First-principles data

crystal	symmetry	case	theory	remark	result
OH-terminated amorphous HfO2 (6.7 OH nm⁻²)	-	C atom (in C7H12HfNO; bonded to 3 H and N; one of 2 alike) of the adsorbed product of the step O-Hf(C5H5)(NMe2)2* + H2O → O-Hf(C5H5)(NMe2)(OH)* + HNMe2 (earlier: HfCp(NMe2)3 binds at O-H and loses NMe2 as HNMe2), 0.84 nm⁻² coverage	HSE06 ΔSCF on r²SCAN+rVV10 geometries	its lab check passed, but had no case like this; one small patch, and a learned potential made the glass; the product may have lower forms	EB(C 1s) (adsorbate-free surface E_vac = 0, calibrated to one experimental line) 290.10 eV
interstitial H in amorphous In-Mg oxide (In:Mg = 5:1)	-	145-atom sample no. 1	HISS + transition-state theory with r²SCAN prefactors	a learned potential made the glass; the activation energy is too high, to judge by measurements on In-Ga-Zn oxides	log₁₀(D / cm² s⁻¹) in charge state +1 at 100 °C -19.9; log₁₀(D / cm² s⁻¹) in charge state +1 at 200 °C -16.0; log₁₀(D / cm² s⁻¹) in charge state +1 at 300 °C -13.5; log₁₀(D / cm² s⁻¹) in charge state +1 at 400 °C -11.8
N-terminated rock-salt TaN(111) / C11b MoSi2(110) junction	-	bottom-to-top order, 7:3 surface-cell match, maximum strain 2.6%, 19° twist between close-packed rows of successive crystals	RPBE	the same calculation in r2SCAN missed its lab check; an idealized interface; a layer is distorted or partly rebuilt; counted to the lower form of the bare face	work of adhesion between TaN (bottom) and MoSi2 (top) 1.33 J/m2
wurtzite beryllium monoxide	-	O vacancy neighboring O-site Cl, in the most stable geometry along its diffusion pathway	HSE06	a rival form or path lies close; not checked against measurements	charge-state +1 relaxation volume, Fermi level pinned to the valence band edge 8.8 Å^3; relaxation volume of the defect with charge +1, electron chemical potential at the CBM 16.8 Å^3
bixbyite In2O3	Ia-3	Mg on In's site next to a vacancy of In, on the In site with 6 O neighbours at a mean 2.18 Å and the In site with 6 O neighbours at a mean 2.19 Å, net spin 3 μB at charge +1 and 2 μB at charge 0	HISS	the same atoms are lower as another defect	total mass-weighted distortion ΔQ (+1/0) 3.16 amu^½ Å; max. atomic displacement, +1/0 0.18 angstrom
elementary step CCHCHC(O)CCHCHC* + * → CCHCHCO* + CCHCHC* on Pt(111)	-	-	RPBE//rev-vdW-DF2	-	transition-state energy relative to the adsorbed reactant 0.96 eV
H3PO4-aided aqueous reaction of water with the SiO2 model cluster Si(OSiH3)F2-OSiH3 that breaks the Si–O bond	-	extra explicit waters: 3, etchant: 1 M, mechanism: associative	ωB97M-V/C-PCM//B3LYP-D4	this method missed its lab check	TS3 free energy referenced to the free reactants (H transfer, 25 °C) 45.4 kJ mol⁻¹; relative Gibbs energy of intermediate 3 (adduct, 25 °C, separated reactants = 0) 43.1 kJ mol⁻¹
amorphous In-Zn oxide (In:Zn = 2:1)	-	O atom (neighbours In at 2.21 Å (which has 5 O), In at 2.29 Å (5 O), In at 2.31 Å (5 O), In at 2.39 Å (5 O); 1.84 Å from the defect) at an O vacancy (charge +2; the missing O was bonded to 4 In and 1 Zn; nearest metals In at 2.3 Å, In at 2.3 Å, Zn at 2.4 Å, In at 2.4 Å and In at 2.5 Å), 1 eV broadening, energy scale calibrated to ZnO's measured peak	LAK with a full core hole on r²SCAN geometries	such values missed their lab check; a learned potential made the glass	O K-edge absorption onset at a cross section of 0.25 Mb 531.06 eV; centre of gravity of the oxygen K-edge X-ray absorption spectrum over 528–548 eV 537.80 eV; O K-edge XAS peak position (1st of 3 peaks) 532.2 eV; energy of the 2nd of 3 peaks in the O K-edge XANES 537.6 eV; O K-edge absorption peak energy (3rd of 3 peaks) 543.0 eV
solid Ga2(C4H11OSi)2(CH2SiMe3)4 (C4H11OSi has SMILES C[Si](C)(C)C[O-], CH2SiMe3 has SMILES C[Si](C)(C)[CH2-])	-	molecular crystal in the P-1 structure, primitive cell of 2 formula units	rev-vdW-DF2	-	average gallium–oxygen bond length 1.995 angstrom; average gallium–carbon bond length 1.978 angstrom; closest approach of hydrogen atoms in different molecules 2.12 angstrom; shortest intermolecular d(C···H) 2.75 angstrom; shortest intermolecular d(Si···H) 3.44 angstrom
pre-reactive complex for the protonolysis reaction Ta(CH3O)2(NH2)3 + NH3 → Ta(CH3O)(NH2)4 + CH3OH in the gas phase	-	2S+1 = 1	PW6B95-D3(BJ)//ωB97X-D3(BJ)	not checked against measurements	enthalpy relative to the separated reactants at 298 K -19.7 kJ mol⁻¹
monoclinic gallium sesquioxide	-	Ga-site Re, Ga site, CN = 6 (O), d_avg = 2.00 Å, M = 0 μB (q = +4), 1 μB (q = +3), metastable at q = +4	r²SCAN	one charge would lose its carrier to a band; the host also self-traps holes; such barriers missed their lab check, and real ones can be far lower	classical thermal barrier for hole capture from the 1D configuration-coordinate model, starting charge state +3 0.34 eV; Marcus barrier for hole capture in charge state +3 0.33 eV
wurtzite AlN (10-10) slab model (space group P63mc, 6 cation layers, no substrate)	-	bare 3×2 supercell of 92 Å² with 1 Lu substituting for Al, dopants in the surface cation layer	PBEsol on r²SCAN+rVV10 geometries	the same calculation in r2SCAN+rVV10 missed its lab check	E_seg(Lu) vs. slab center, negative means segregation is favored -1.548 eV per Lu